Calculated properties

Calculations on the reaction Rh(acac)(CO)2* → Rh(acac)(CO)* + CO* on Rh(111) precovered with 10.2 O per nm² (1.57 nm² cell, acac: acetylacetonate) with rev-vdW-DF2 (remark: this method missed its lab check on clean surfaces' barriers; DFT didn't follow the whole path; it binds differently on the clean surface) yield a change in apparent activation energy relative to the clean surface, both measured from the gas phase of 2.27 eV.

Calculations on the reaction Ru(dmbd)(CO)3* → Ru(CH3C(CH)C(CH2)CH3)(CO)3* + H* on Ru(0001) precovered with 7.5 NH per nm² (1.59 nm² cell, dmbd: 2,3-dimethylbutadiene) with rev-vdW-DF2 (remark: this method missed its lab check on clean surfaces' barriers; it binds differently on the clean surface) yield a change in apparent activation energy relative to the clean surface, both measured from the gas phase of 1.61 eV.